Hartree-Fock predicts that ordered NiBr0.5Cl1.5 (P1) (remark: doubtful: it includes the strain energy of another functional's geometry) has an enthalpy of mixing ΔH_mix from the P21/c end members NiCl2 and NiBr2 of 2.808 meV/atom.